DFT results

According to r²SCAN+rVV10, MgAsS3 (C2/m) has an RMS atomic displacement (Mg, a axis, 298 K) of 0.101 Å, a r.m.s. amplitude of vibration of magnesium parallel to the b axis at 298 K of 0.103 Å, an rms displacement of Mg along c at 298 K of 0.145 Å, an RMS atomic displacement (As, a axis, 298 K) of 0.083 Å, a r.m.s. amplitude of vibration of arsenic parallel to the b axis at 298 K of 0.085 Å and an rms displacement of As along c at 298 K of 0.113 Å.

At the DFT (r2SCAN) level, alpha-DyAl3 shows a plasma frequency of 4.5 eV, a root-mean-square Fermi velocity of 0.80 ×10⁶ m/s, a density of states at the Fermi level for both spins of 0.23 per eV per atom, a total e–ph coupling constant of 0.23, an electron–phonon transport coupling constant λtr of 0.23 and a phonon energy ħω where cumulative λtr(ω) reaches λtr/2 of 22 meV.

At the hybrid DFT (HSE06) level, monoclinic Ba1 Ca1 S4 Sr2 (P2/m) shows a high-frequency dielectric constant of 4.32, an index of refraction of 2.08, a birefringence of 0.004, a sub-gap reflectivity R of 0.123 and an electronic polarizability volume of 27.7 Å³ per formula unit.

At the DFT (r2SCAN) level, tetragonal H1 La1 O1 (P4/nmm) (at 600 K) shows an ω at 50% κph accumulation of 58 cm-1 and an ω at 90% κph accumulation of 115 cm-1.